TASK on r2SCAN geometries gives the inversion domain boundary of the type IDB* on (10-10) in GaN (P63mc) (under 3% compressive strain along the plane's normal, counting the work against that constant stress, repeated every 30 Å) (remark: not checked against measurements; a shift away from the gap comes only from the repetition) a theoretical decrease in band gap of -0.026 eV, a valence band maximum relative to that of the perfect crystal of -0.006 eV and a conduction band minimum relative to that of the pristine bulk of 0.020 eV. r2SCAN predicts that the I2 stacking fault on (0001) in hexagonal ZnO (P6_3mc) (with a periodicity of 47 Å) (remark: not checked against measurements) has a theoretical decrease in band gap of 0.053 eV, a valence band maximum relative to that of the perfect crystal of 0.030 eV and a conduction band minimum relative to that of the pristine bulk of -0.024 eV. HSE06 on r2SCAN geometries gives the inversion domain boundary of the type IDB* on (10-10) in hexagonal AlN (P6_3mc) (ε_⊥ = +3% (tension positive), energies as enthalpies at the resulting constant normal stress, period 30 Å) (remark: not checked against measurements) a theoretical decrease in band gap of 0.061 eV, a valence band maximum relative to that of the perfect crystal of 0.049 eV, a conduction band minimum relative to that of the pristine bulk of -0.013 eV and a theoretical bandgap of the fault-free crystal of 5.234 eV. r2SCAN gives the intrinsic stacking fault on (111) in cubic AlSb (F-43m) (ε_⊥ = +3% (tension positive), energies as enthalpies at the resulting constant normal stress, period 51 Å) (remark: not checked against measurements) a theoretical decrease in band gap of 0.026 eV, a valence band maximum relative to that of the perfect crystal of 0.021 eV and a conduction band minimum relative to that of the pristine bulk of -0.005 eV. HSE06 on r2SCAN geometries predicts that the coherent twin boundary on (111) in cubic CdTe (F-43m) (rotation-type twin, boundary-to-boundary separation 34 Å) (remark: not checked against measurements; a shift away from the gap comes only from the repetition) has a theoretical decrease in band gap of -0.004 eV, a valence band maximum relative to that of the perfect crystal of 0.001 eV and a conduction band minimum relative to that of the pristine bulk of 0.005 eV. HSE06 on r2SCAN geometries gives the single Shockley stacking fault (3,1) on (0001) in hexagonal SiC (P6_3mc) (4H polytype, Zhdanov stacking sequence running towards the silicon face, periodically repeated at 50 Å intervals) (remark: a shift away from the gap comes only from the repetition) a theoretical decrease in band gap of 0.224 eV, a valence band maximum relative to that of the perfect crystal of -0.003 eV and a conduction band minimum relative to that of the pristine bulk of -0.228 eV. r2SCAN predicts that the inversion domain boundary of the type IDB* on (11-20) in hexagonal InP (P6_3mc) (with a periodicity of 30 Å) (remark: not checked against measurements; a shift away from the gap comes only from the repetition) has a theoretical decrease in band gap of -0.031 eV, a valence band maximum relative to that of the perfect crystal of -0.005 eV and a conduction band minimum relative to that of the pristine bulk of 0.025 eV. r2SCAN gives the antiphase boundary on (110) in cubic ZnS (F-43m) (with a lateral rigid-body shift off the ideal structure, periodically repeated every 30 Å) (remark: not checked against measurements) a theoretical decrease in band gap of 1.648 eV, a valence band maximum relative to that of the perfect crystal of 1.154 eV and a conduction band minimum relative to that of the pristine bulk of -0.494 eV. TASK on r2SCAN geometries predicts that the coherent twin boundary on (111) in cubic AlAs (F-43m) (rotational twin, ε_xx = ε_yy = +2% (x, y in the twin plane), one twin every 36 Å) (remark: not checked against measurements; a shift away from the gap comes only from the repetition) has a theoretical decrease in band gap of -0.047 eV, a valence band maximum relative to that of the perfect crystal of -0.001 eV and a conduction band minimum relative to that of the pristine bulk of 0.047 eV. HSE06 on r2SCAN geometries gives the coherent twin boundary on (111) in cubic Ge (Fd-3m) (with a periodicity of 36 Å) (remark: not checked against measurements) a theoretical decrease in band gap of 0.055 eV, a valence band maximum relative to that of the perfect crystal of 0.013 eV, a conduction band minimum relative to that of the pristine bulk of -0.042 eV and a theoretical bandgap of the fault-free crystal of 0.753 eV. TASK on r2SCAN geometries gives the I1 stacking fault on (0001) in hexagonal InN (P6_3mc) (ε_⊥ = +3% (tension positive), energies as enthalpies at the resulting constant normal stress, period 50 Å) (remark: not checked against measurements) a theoretical decrease in band gap of 0.023 eV, a valence band maximum relative to that of the perfect crystal of 0.011 eV and a conduction band minimum relative to that of the pristine bulk of -0.012 eV. r2SCAN gives the antiphase boundary on (110) in cubic InAs (F-43m) (with a lateral rigid-body shift off the ideal structure, periodically repeated every 30 Å) (remark: not checked against measurements; a shift away from the gap comes only from the repetition; the bands overlap) a theoretical decrease in band gap of 0.089 eV, a valence band maximum relative to that of the perfect crystal of 0.283 eV and a conduction band minimum relative to that of the pristine bulk of 0.195 eV.